Calculated properties

- pristine p(2×2)-reconstructed Ge(100) with buckled dimers, B atom (bonded to 3 Cl, and to Ge of the surface) of intact adsorbed BCl3, coverage 0.78 per nm²: r2SCAN on r2SCAN+rVV10 geometries (remark: partly dissociated, with a bond stretched by over 18%; at best metastable, as a reacted form is lower; less sure, as electrons probably drifted into a level that the hole pulls down) final-state Bader charge of B, including the core-hole charge 0.17 e, Bader electrons gained by the adsorbate upon core-hole creation (overestimates the charge transfer) 0.77
- Ti₅Si₃ (space group #193), boron hopping between interstitial positions, at the highest saddle for diffusion in three dimensions, B next to 2 Si and 4 Ti: r²SCAN partial charge on boron from Bader analysis -1.66 e, volume of the B atom's Bader basin 14.4 Å³
- bare monoclinic ZrO2(-111), B atom (bonded to 3 Cl, and to O of the surface) of intact adsorbed BCl3, coverage 0.75 per nm²: r2SCAN on r2SCAN+rVV10 geometries ground-state QTAIM charge of B 2.12 e, final-state Bader charge of B, including the core-hole charge 1.11 e, Bader electrons gained by the adsorbate upon core-hole creation (overestimates the charge transfer) 0.48
- B interstitial in a-W₅₀Si₂₀N₃₀, relaxed from the largest voids, mean over sites: r²SCAN (remark: a learned potential made the glass) QTAIM charge of B at the saddle point of the hop with the smallest migration barrier -0.37 e, Bader volume of B at the transition state of the easiest hop 9.3 Å³, local moment on the B atom at the top of the lowest migration barrier 0 Bohr magnetons, first-neighbor distance of B at the saddle of the hop with the lowest activation energy 1.79 Å
- hydroxylated anatase TiO₂(001) at a terminal OH coverage of 4.7 nm⁻², B atom (bonded to 3 F, and to O of the surface) of intact adsorbed BF3, coverage 0.78 per nm²: r2SCAN on r2SCAN+rVV10 geometries (remark: the real surface's full reconstruction is left out) ground-state QTAIM charge of B 2.46 e, final-state Bader charge of B, including the core-hole charge 2.33 e, Bader electrons gained by the adsorbate upon core-hole creation (overestimates the charge transfer) 0.41
- wurtzite AlN, boron-for-aluminum substitution next to an yttrium-for-aluminum substitution (B_Al–Y_Al), charge 0, atom: B with 3 N at 1.47 to 1.55 Å, part of the defect: r²SCAN B Bader charge q (ground state) 2.16 e
- clean α-Al₂O₃(0001), B atom (in BCl2; bonded to 2 Cl, and to O of the surface) of the adsorbed product of the step BCl3 → BCl2* + Cl*, coverage 0.73 per nm²: r2SCAN on r2SCAN+rVV10 geometries (remark: the product may have lower forms) ground-state QTAIM charge of B 2.19 e
- bare NiSi(010), in the setting Pnma, whose b is the shortest axis, B atom (bonded to 3 H, and to Si and 2 Ni of the surface) of intact adsorbed BH3, coverage 0.89 per nm²: r2SCAN on r2SCAN+rVV10 geometries (remark: the thin slab distorts; the surface is metastable, as it has a lower form) ground-state QTAIM charge of B 1.07 e, final-state Bader charge of B, including the core-hole charge -0.62 e, Bader electrons gained by the adsorbate upon core-hole creation (overestimates the charge transfer) 0.91
- h-BN (space group #194), oxygen-for-nitrogen substitution next to an oxygen-for-nitrogen substitution (O_N–O_N), at the measured lattice, charge 0, atom: B with 1 O at 1.36 Å, 1 N at 1.51 Å and 1 B at 1.70 Å, 1.4 Å from the defect: r²SCAN B Bader charge q (ground state) 1.54 e, change in B Bader charge relative to the perfect crystal -0.68 e
- B interstitial in a-Ru₅₀Zr₅₀, relaxed from the largest voids, mean over sites: r²SCAN (remark: a learned potential made the glass) Bader charge of B at rest -0.97 e, volume assigned to boron at rest by Bader partitioning of the charge density 11.5 Å³, local magnetic moment of B in the relaxed position 0 Bohr magnetons, nearest-neighbor distance of B in the relaxed structure 2.10 Å